Calculated properties

Sb3O4F in Cc by r2SCAN+rVV10 -> mean Bader charge (Sb) 1.99 e, mean Bader charge (O) -1.29 e, mean Bader charge (F) -0.80 e
Tl3Mg2PaS6 in C2/m by r2SCAN meta-GGA -> mean Bader charge (Tl) 0.61 e, mean Bader charge (Mg) 1.71 e, mean Bader charge (Pa) 2.35 e, mean Bader charge (S) -1.27 e
SnRh2Ca6 in Immm by r2SCAN meta-GGA -> mean Bader charge (Ca) 1.20 e, mean Bader charge (Rh) -2.17 e, mean Bader charge (Sn) -2.38 e
Al2GaNi9 in P4/mmm by r2SCAN meta-GGA -> mean Bader charge (Ni) -0.51 e, mean Bader charge (Ga) 0.46 e, mean Bader charge (Al) 2.05 e
NiHI3 in P-1 by r2SCAN+U+rVV10 -> mean Bader charge (Ni) 0.79 e, mean Bader charge (H) 0.02 e, mean Bader charge (I) -0.27 e
Y3Cu4Si4 in Immm by r2SCAN meta-GGA -> mean Bader charge (Y) 1.66 e, mean Bader charge (Cu) -0.33 e, mean Bader charge (Si) -0.91 e
γ-manganese tetraphosphide by r2SCAN meta-GGA -> mean Bader charge (Mn) 0.56 e, mean Bader charge (P) -0.14 e
InZnLaSe3 in Pnma by r2SCAN+rVV10 -> mean Bader charge (La) 1.85 e, mean Bader charge (Zn) 0.75 e, mean Bader charge (In) 0.65 e, mean Bader charge (Se) -1.08 e
Co2Sm3Ge4 in C2/m by r2SCAN meta-GGA -> mean Bader charge (Sm) 1.45 e, mean Bader charge (Co) -0.31 e, mean Bader charge (Ge) -0.93 e
C8H10N4O4S in P-1 by r2SCAN+rVV10 -> mean Bader charge (C) 0.33 e, mean Bader charge (H) 0.37 e, mean Bader charge (O) -0.87 e, mean Bader charge (N) -0.68 e, mean Bader charge (S) -0.17 e
W3NbTa6 in P21/m by r2SCAN meta-GGA -> mean Bader charge (Ta) 0.37 e, mean Bader charge (Nb) 0.18 e, mean Bader charge (W) -0.79 e
Pd2Ni2Hf3As4 in Pm by r2SCAN meta-GGA -> mean Bader charge (Hf) 1.72 e, mean Bader charge (Ni) -0.22 e, mean Bader charge (Pd) -0.50 e, mean Bader charge (As) -0.93 e
Au6Ag2Sb in Cmmm by r2SCAN meta-GGA -> mean Bader charge (Ag) 0.28 e, mean Bader charge (Au) -0.17 e, mean Bader charge (Sb) 0.48 e
CoSn2V3(PO4)6 in P1 by r2SCAN+U -> mean Bader charge (Co) 1.51 e, mean Bader charge (Sn) 1.55 e, mean Bader charge (V) 2.34 e, mean Bader charge (P) 3.89 e, mean Bader charge (O) -1.46 e
SrHgOSe in P63mc by r2SCAN meta-GGA -> mean Bader charge (Sr) 1.59 e, mean Bader charge (Hg) 0.50 e, mean Bader charge (O) -1.31 e, mean Bader charge (Se) -0.78 e
Ti2I3Br in Pmn21 by r2SCAN+U+rVV10 -> mean Bader charge (Ti) 1.39 e, mean Bader charge (I) -0.68 e, mean Bader charge (Br) -0.75 e
AlTiHf2N in P4/mmm by r2SCAN meta-GGA -> mean Bader charge (Hf) 1.10 e, mean Bader charge (Ti) 1.01 e, mean Bader charge (Al) -1.13 e, mean Bader charge (N) -2.08 e
Rh2KSe4 in P2/m by r2SCAN+rVV10 -> mean Bader charge (K) 0.81 e, mean Bader charge (Rh) 0.35 e, mean Bader charge (Se) -0.38 e
C29H29NO8S2 in P1 by r2SCAN+rVV10 -> mean Bader charge (C) 0.12 e, mean Bader charge (H) 0.07 e, mean Bader charge (O) -1.29 e, mean Bader charge (N) -1.37 e, mean Bader charge (S) 3.18 e
Pt2LuSi in Pnma by r2SCAN meta-GGA -> mean Bader charge (Lu) 1.79 e, mean Bader charge (Pt) -1.26 e, mean Bader charge (Si) 0.73 e
TaAmAlO5 in C2/c by r2SCAN meta-GGA -> mean Bader charge (Al) 2.56 e, mean Bader charge (Am) 1.72 e, mean Bader charge (Ta) 3.00 e, mean Bader charge (O) -1.46 e
HgIr(PO4)2 in C2/m by r2SCAN meta-GGA -> mean Bader charge (Hg) 1.26 e, mean Bader charge (Ir) 1.96 e, mean Bader charge (P) 3.87 e, mean Bader charge (O) -1.37 e
YbP5 in P21/m by r2SCAN meta-GGA -> mean Bader charge (Yb) 1.65 e, mean Bader charge (P) -0.33 e
Sc4CuYS8 in R3m by r2SCAN meta-GGA -> mean Bader charge (Y) 2.02 e, mean Bader charge (Cu) 0.61 e, mean Bader charge (Sc) 1.88 e, mean Bader charge (S) -1.27 e